Simulation summary

We ran transition-state theory on optB88-vdW//r²SCAN+rVV10 on the reaction Ru(EtCp)2 → C14H17Ru* + H* (by C-H scission; Ru(EtCp)2 = bis(ethylcyclopentadienyl)ruthenium) at a full inhibitor layer of acetylacetone (enol) (bound by Hacac → C5H7O2* + ½ H2; 2.5 per nm²), less one molecule per cell, on bare ruthenium(0001) (1.57 nm² surface unit cell, gas-phase pressure of 10 Pa) (remark: not checked against measurements; assumes that the H is carried off; with estimated vibrations) and found that its log10 of the net turnover frequency in s⁻¹ at 150 °C, neglecting competing reactions is 4.1, its log10 of the net turnover frequency in s⁻¹ at 250 °C, neglecting competing reactions is 3.5 and its log10 of the net turnover frequency in s⁻¹ at 350 °C, neglecting competing reactions is 2.8.

When the reaction O-H* + MoO2Cl2 → O-MoO2Cl* + HCl at a full inhibitor layer of ethanethiol (bound by EtSH + OH* → C2H5S* + H2O; 4.5 per nm²), less one molecule per cell, on amorphous Al₂O₃ with 7.2 OH per 100 Å² of surface (1.11 nm² surface unit cell, gas-phase pressure of 10 Pa) is calculated with transition-state theory on r²SCAN+rVV10 (remark: not checked against measurements; one patch of a glass that a learned potential made; the slab has a lower form; with estimated vibrations), the log10 of the net turnover frequency in s⁻¹ at 250 °C, neglecting competing reactions is 4.1, the log10 of the net turnover frequency in s⁻¹ at 400 °C, neglecting competing reactions is 3.4 and the log10 of the net turnover frequency in s⁻¹ at 550 °C, neglecting competing reactions is 2.6.

When the reaction O-H* + Ru(EtCp)(dmpd) → O-Ru(dmpd)* + EtCpH (Ru(EtCp)(dmpd) = (2,4-dimethylpentadienyl)(ethylcyclopentadienyl)ruthenium) on β-Si3N4(0001) with 6.0 OH and 6.0 NH per nm² (1.50 nm² cell, gas at 10 Pa) is calculated with transition-state theory on r²SCAN+rVV10 (remark: this method missed its lab check on sticking probabilities; the slab has a lower form; with estimated vibrations), the log10 of the net turnover frequency in s⁻¹ at 150 °C, neglecting competing reactions is -17.9, the log10 of the net turnover frequency in s⁻¹ at 250 °C, neglecting competing reactions is -14.7, the log10 of the net turnover frequency in s⁻¹ at 350 °C, neglecting competing reactions is -12.3 and the log10 of the net turnover frequency in s⁻¹ at 450 °C, neglecting competing reactions is -10.6.

When the reaction [C5H4N]* + Ru(tmm)(CO)3 → [C5H4N]Ru(tmm)(CO)2* + CO (Ru(tmm)(CO)3 = tricarbonyl(trimethylenemethane)ruthenium) at a full inhibitor layer of pyridine (bound by pyridine → C5H4N* + ½ H2; 4.7 per nm²) on bare W(110) (1.48 nm² cell, gas at 10 Pa) is calculated with transition-state theory on r²SCAN+rVV10 (remark: not checked against measurements; from a constrained structure, not a true saddle; other bonds change too; the final products' energy is unknown; with estimated vibrations), the log10 of the net turnover frequency in s⁻¹ at 150 °C, neglecting competing reactions is -31.3, the log10 of the net turnover frequency in s⁻¹ at 250 °C, neglecting competing reactions is -25.9 and the log10 of the net turnover frequency in s⁻¹ at 350 °C, neglecting competing reactions is -22.2.

When the reaction C5H7O2* + H2 → Hacac + H* at a full inhibitor layer of acetylacetone (enol) (bound by Hacac → C5H7O2* + ½ H2; 2.7 per nm²) on bare copper(111) (1.48 nm² surface unit cell, gas-phase pressure of 10 Pa) is calculated with transition-state theory on rev-vdW-DF2//r²SCAN+rVV10 (remark: r2SCAN+rVV10 missed its lab check on layers' densities and losses), the log10 of the net turnover frequency in s⁻¹ at 150 °C, neglecting competing reactions is -3.7, the log10 of the net turnover frequency in s⁻¹ at 250 °C, neglecting competing reactions is -2.5, the log10 of the net turnover frequency in s⁻¹ at 350 °C, neglecting competing reactions is -1.7 and the log10 of the net turnover frequency in s⁻¹ at 450 °C, neglecting competing reactions is -1.1.

We ran transition-state theory on HSE06-D3(BJ)//r²SCAN+rVV10 on the reaction C4H12NSi* + NH3 → C4H14N2Si + H* at a full inhibitor layer of bis(dimethylamino)dimethylsilane (bound by SiMe2(NMe2)2 + H* → SiC4H12N* + C2H7N; 2.1 per nm²) on amorphous SiO₂ with 4.1 OH per 100 Å² of surface (1.45 nm² surface unit cell, gas-phase pressure of 10 Pa) (remark: r2SCAN+rVV10 missed its lab check on layers' densities and losses; one patch of a glass that a learned potential made; the loss may only thin the layer; the slab has a lower form) and found that its log10 of the net turnover frequency in s⁻¹ at 150 °C, neglecting competing reactions is -10.6, its log10 of the net turnover frequency in s⁻¹ at 250 °C, neglecting competing reactions is -8.5, its log10 of the net turnover frequency in s⁻¹ at 350 °C, neglecting competing reactions is -7.1 and its log10 of the net turnover frequency in s⁻¹ at 450 °C, neglecting competing reactions is -6.1.

When the reaction O-H* + MoCl5 → O-MoCl4* + HCl at a full inhibitor layer of acetic acid (bound by AcOH + OH* → C2H3O2* + H2O; 4.5 per nm²), less one molecule per cell, on hydroxylated monoclinic ZrO₂(1̄11) with 4.5 bridging OH nm⁻² (1.33 nm² surface unit cell, gas-phase pressure of 10 Pa) is calculated with transition-state theory on rev-vdW-DF2//r²SCAN+rVV10 (remark: not checked against measurements; an unconfirmed saddle; with estimated vibrations), the log10 of the net turnover frequency in s⁻¹ at 250 °C, neglecting competing reactions is -0.3, the log10 of the net turnover frequency in s⁻¹ at 400 °C, neglecting competing reactions is -0.3 and the log10 of the net turnover frequency in s⁻¹ at 550 °C, neglecting competing reactions is -0.3.

We ran transition-state theory on optB88-vdW//r²SCAN+rVV10 on the reaction O-H* + MoO2Cl2 → O-MoOCl2(OH)* on amorphous TiO₂ with 4.1 OH per 100 Å² of surface (1.46 nm² surface unit cell, gas-phase pressure of 10 Pa) (remark: r2SCAN+rVV10 missed its lab check on sticking probabilities; a lower path may exist; one patch of a glass that a learned potential made; the product can fall back, so it assumes a further step that takes 1 s; with estimated vibrations) and found that its log10 of the net turnover frequency in s⁻¹ at 150 °C, neglecting competing reactions is -1.3, its log10 of the net turnover frequency in s⁻¹ at 250 °C, neglecting competing reactions is -3.1, its log10 of the net turnover frequency in s⁻¹ at 350 °C, neglecting competing reactions is -4.9 and its log10 of the net turnover frequency in s⁻¹ at 450 °C, neglecting competing reactions is -6.1.

We ran transition-state theory on HSE06-D3(BJ)//r²SCAN+rVV10 on the reaction [C4H10O3P]* + Ru(tmm)(CO)3 → [C4H10O3P]Ru(tmm)(CO)2* + CO (Ru(tmm)(CO)3 = tricarbonyl(trimethylenemethane)ruthenium) at a full inhibitor layer of butylphosphonic acid (bound by BuPO3H2 + OH* → PC4H10O3* + H2O; 5.6 per nm²), less one molecule per cell, on Cu2O(100) with 5.6 bridging OH per nm² (a model of copper's native oxide) (1.43 nm² cell, gas at 10 Pa) (remark: not checked against measurements; from a constrained structure, not a true saddle; other bonds change too; the final products' energy is unknown; the reference layer relaxed to a lower form; with estimated vibrations) and found that its log10 of the net turnover frequency in s⁻¹ at 150 °C, neglecting competing reactions is -52.4, its log10 of the net turnover frequency in s⁻¹ at 250 °C, neglecting competing reactions is -42.6 and its log10 of the net turnover frequency in s⁻¹ at 350 °C, neglecting competing reactions is -36.0.

When the reaction MoOCl4 → MoCl4* + O* at a full inhibitor layer of 3-hexyne (bound by hexyne → C6H9* + ½ H2; 3.3 per nm²) on bare Mo(110) (1.54 nm² cell, gas at 10 Pa) is calculated with transition-state theory on rev-vdW-DF2//r²SCAN+rVV10 (remark: not checked against measurements; from a constrained structure, not a true saddle; the adsorbed precursor is ionized, so this holds only at about one per cell; the product can fall back, so it assumes a further step that takes 1 s; with estimated vibrations), the log10 of the net turnover frequency in s⁻¹ at 250 °C, neglecting competing reactions is -0.6, the log10 of the net turnover frequency in s⁻¹ at 400 °C, neglecting competing reactions is -2.5 and the log10 of the net turnover frequency in s⁻¹ at 550 °C, neglecting competing reactions is -4.5.

We ran transition-state theory on HSE06-D3(BJ)//r²SCAN+rVV10 on the reaction PH2(tBu) → PH(tBu)* + H* (PH2(tBu) = (tert-butyl)phosphine) on bare Si0.5Ge0.5(100), with buckled dimers (p(2×2)) (1.22 nm² cell, gas at 10 Pa) (remark: r2SCAN+rVV10 missed its lab check on sticking probabilities; a lower path may exist; one random arrangement of the alloy; the product can fall back, so it assumes a further step that takes 1 s) and found that its log10 of the net turnover frequency in s⁻¹ at 150 °C, neglecting competing reactions is 1.5, its log10 of the net turnover frequency in s⁻¹ at 250 °C, neglecting competing reactions is 1.6, its log10 of the net turnover frequency in s⁻¹ at 350 °C, neglecting competing reactions is 1.3 and its log10 of the net turnover frequency in s⁻¹ at 450 °C, neglecting competing reactions is 0.7.

When the reaction [C2H3O2]* + HfCl4 → Cl* + [C2H3O2]HfCl3* at a full inhibitor layer of acetic acid (bound by AcOH + OH* → C2H3O2* + H2O; 3.8 per nm²), less one molecule per cell, on amorphous RuO₂ film on Ru(0001) bearing 3.8 OH/nm² (model of the native oxide on Ru) (1.57 nm² surface unit cell, gas-phase pressure of 10 Pa) is calculated with transition-state theory on optB88-vdW//r²SCAN+rVV10 (remark: not checked against measurements; its electronic state is in doubt; one patch of a glass that a learned potential made; the product can fall back, so it assumes a further step that takes 1 s; the reference layer relaxed to a lower form; with estimated vibrations), the log10 of the net turnover frequency in s⁻¹ at 150 °C, neglecting competing reactions is -1.7, the log10 of the net turnover frequency in s⁻¹ at 250 °C, neglecting competing reactions is -1.4 and the log10 of the net turnover frequency in s⁻¹ at 350 °C, neglecting competing reactions is -2.8.

When the reaction [C5HF6O2]* + MoCl5 → Cl* + [C5HF6O2]MoCl4* at a full inhibitor layer of hexafluoroacetylacetone (enol) (bound by Hhfac → C5HO2F6* + ½ H2; 2.8 per nm²) on clean TiN (100) facet (1.78 nm² surface unit cell, gas-phase pressure of 10 Pa) is calculated with transition-state theory on optB88-vdW//r²SCAN+rVV10 (remark: not checked against measurements; from a constrained structure, not a true saddle; the adsorbed precursor is ionized, so this holds only at about one per cell; the final products' energy is unknown; with estimated vibrations), the log10 of the net turnover frequency in s⁻¹ at 250 °C, neglecting competing reactions is -29.7, the log10 of the net turnover frequency in s⁻¹ at 400 °C, neglecting competing reactions is -23.6 and the log10 of the net turnover frequency in s⁻¹ at 550 °C, neglecting competing reactions is -19.7.

When the reaction Hf(NMe2)4 → HfC8H24N4(H2)* (in which the surface's O-H bond parts, with what it took from the surface in brackets; Hf(NMe2)4 = tetrakis(dimethylamido)hafnium) at a full inhibitor layer of (dimethylamino)trimethylsilane (bound by SiMe3(NMe2) + H* → SiC3H9* + C2H7N; 2.7 per nm²), less one molecule per cell, on amorphous WO₃, OH coverage 4.1 nm⁻² (native WOx model) (1.46 nm² surface unit cell, gas-phase pressure of 10 Pa) is calculated with transition-state theory on optB88-vdW//r²SCAN+rVV10 (remark: not checked against measurements; an unconfirmed saddle; one patch of a glass that a learned potential made; the product can fall back, so it assumes a further step that takes 1 s; with estimated vibrations), the log10 of the net turnover frequency in s⁻¹ at 150 °C, neglecting competing reactions is -11.5, the log10 of the net turnover frequency in s⁻¹ at 250 °C, neglecting competing reactions is -12.9 and the log10 of the net turnover frequency in s⁻¹ at 350 °C, neglecting competing reactions is -13.8.

We ran transition-state theory on optB88-vdW//r²SCAN+rVV10 on the reaction MoOCl3* + H2 → MoHOCl2* + HCl on amorphous HfO₂ surface with 6.7 OH groups per nm² following the reaction MoOCl₄ → MoOCl₃* + Cl* (1.19 nm² surface unit cell, gas-phase pressure of 10 Pa) (remark: not checked against measurements; a lower path may exist; one patch of a glass that a learned potential made; other bonds change too; the precursor's own reaction is doubtful; the reference surface relaxed to a lower form) and found that its log10 of the net turnover frequency in s⁻¹ at 150 °C, neglecting competing reactions is -12.4, its log10 of the net turnover frequency in s⁻¹ at 250 °C, neglecting competing reactions is -9.6, its log10 of the net turnover frequency in s⁻¹ at 350 °C, neglecting competing reactions is -7.7 and its log10 of the net turnover frequency in s⁻¹ at 450 °C, neglecting competing reactions is -6.3.

When the reaction Si-H* + HfI4 → Si-HfI3* + HI on 2×1-reconstructed Si(100) with both atoms of each dimer terminated by one H apiece (1.18 nm² surface unit cell, gas-phase pressure of 10 Pa) is calculated with transition-state theory on rev-vdW-DF2//r²SCAN+rVV10 (remark: this method missed its lab check on sticking probabilities; with estimated vibrations), the log10 of the net turnover frequency in s⁻¹ at 150 °C, neglecting competing reactions is -16.3, the log10 of the net turnover frequency in s⁻¹ at 250 °C, neglecting competing reactions is -13.5, the log10 of the net turnover frequency in s⁻¹ at 350 °C, neglecting competing reactions is -11.6 and the log10 of the net turnover frequency in s⁻¹ at 450 °C, neglecting competing reactions is -10.2.